crystal, space group, system, theory, result, expt.
Al6Cu3Co, P3m1, -, GGA-PBE, formation energy -0.3 eV/atom, -
Sn3N4, I-43d, -, HSE06@PBE, computed band gap 1.0 eV, "Sn3N4 (γ, spinel, Fd-3m): band gap = 1.55 eV"
Ni3Cu3Sn2, Amm2, +1.5% biaxial strain in the (001) plane, GGA-PBEsol, "density of states within about 0.2 eV of the Fermi level 0.521 states/eV per atom; energy relative to the unstrained cell 4.095 meV/atom; mean in-plane stress, positive in tension 3.411 GPa", -
CdSeO4, Cmcm, -, CHGNet 0.3.0 (machine-learned potential), lowest optical phonon at the zone centre (negative if imaginary) -38.96 cm⁻¹, -
K3Cl2I, P-6m2, at 2 GPa, DFT-LDA, mean electron effective mass 0.40 m_e, -
SbVBr8, P2, -4.5% biaxial strain in the (010) plane, PBE+D3(BJ), computed smallest direct gap 0.170 eV, -
HgZnS2, P3m1, -, PET-OMAD-S (machine-learned potential), lowest optical phonon at the zone centre (negative if imaginary) 40.40 cm⁻¹, -
V3Ga3N8, P-6, -, PET-OMAD-S (machine-learned potential), bulk modulus 157 GPa, -
ThCr2Si2-type Pd2LaAs2, -, "(001) biaxial strain, ε = +2%", PET-OMAD-S (machine-learned potential), lowest optical phonon at the zone centre (negative if imaginary) -34.09 cm⁻¹, -
TiBi2LaO6, P3m1, -, GGA-PBE, formation energy -2.0 eV/atom, -
CrHfC2, R-3m, -, MACE-MPA-0 (machine-learned potential), volume 10 Å³/atom, -
Mn3NiN, Pm-3m, -, DFT-LDA, net magnetic moment 0.0 μB/atom, -